zinc-blende CdTe (space group F-43m) was studied in MS0, where its computed band-gap energy equals 0.95 eV. Measurements on it find a band gap of 1.5 eV (sphalerite, at Γ). Within r2SCAN+rVV10, Sn2H2Cl4 (space group P21/c) is found to have a volume per atom of 24.6 Å3/atom. Ti3GeN2 (space group P63/mmc) was studied in DFT-PBEsol, where its volume per atom equals 11.4 Å3/atom. BaCo2H6 (space group P6/mmm) was studied in rSCAN, where its density of electronic states g(E) within roughly 0.2 eV on either side of the Fermi level equals 0.285 states/eV per atom, its spin polarisation of the electronic states near the Fermi level equals -64.15 % and its maximum atom-resolved spin moment equals 1.203 μB. Within DFT (LDA), RbCNS (space group Pbcm, no. 57) (in the KCNS lattice) (remark: doubtful) is found to have a directional harmonic mean hole mass ⟨1/mh*⟩⁻¹ of 1.443 mₑ. carbon dioxide phase I (under 8 GPa) was studied in rVV10 (remark: doubtful), where its directional harmonic mean hole mass ⟨1/mh*⟩⁻¹ equals 2.853 mₑ. Within hybrid DFT (HSE06), Ni5Zn (space group R32, no. 155) (remark: doubtful: it includes the strain energy of another functional's geometry) is found to have an energy relative to the Cmmm phase of 73.50 meV per atom. Within hybrid DFT (HSE06), GeSiC (space group I-4m2, no. 119) (remark: doubtful) is found to have a computed band-gap energy of 0.21 eV.